Calculated properties

CaScCu2Ge2 (P-3m1), (11-20) surface, 8.4 Å film; vdW-DF3-opt1; work function: 4.1 eV
TaCo$_2$Ni, (100)-cut slab, t ≈ 9 Å, outermost Co atoms replaced with Ru; HSE06 hybrid DFT (remark: doubtful); work function: 4.4 eV
VW (#65), (100) surface, 7.7 Å thin film; r2SCAN+D3(BJ)-ATM (remark: doubtful); work function: 3.6 eV
Ti$_2$WRu (#123), (110) surface, 6.5 Å thin film; DFT (PBEsol); work function: 4.6 eV
Ca$_3$Pd$_2$Au, (110)-cut slab, t ≈ 7 Å, outermost Au atoms replaced with Cu; DFT (PBEsol); work function: 3.2 eV
TiNbV (P4/nmm), (110) surface, 8.9 Å film; HSE06 hybrid DFT; work function: 4.7 eV
CaRhCoP$_2$ (#119), (100) surface, 7.8 Å thin film; DFT (PBEsol); work function: 4.2 eV
PdAu$_2$ (#166), (10$\bar{1}$1) surface, 3.7 Å thin film; DFT (PBEsol); work function: 5.2 eV
ScAuZnAl, (110)-cut slab, t ≈ 9 Å, outermost Zn atoms replaced with Cd; r2SCAN meta-GGA; work function: 4.2 eV
Ti$_2$Rh$_4$Ni$_2$B (#139), (101) surface, 4.4 Å thin film; HSE06 hybrid DFT; work function: 5.1 eV
Zr3Fe2Rh, (110) film, about 9 Å thick ({110} on the underlying cubic axes); r2SCAN meta-GGA (remark: doubtful); work function: 4.1 eV
Pd2Au2Cu (C2/m), (110) surface, 14.1 Å film; HISS; work function: 4.9 eV
MgLa$_3$Y$_2$ (#123), (101) surface, 10.6 Å thin film; DFT-LDA; work function: 3.2 eV
AuAsTe (Cm), (010) surface, 8.0 Å film; HSE03+SOC; work function: 4.6 eV
B8 aluminum phosphide, (10$\bar{1}$0) surface, 15.5 Å thin film; HSE12; work function: 6.2 eV
B11 TiAg, (101) surface, 8.1 Å thin film; DFT-LDA; work function: 4.2 eV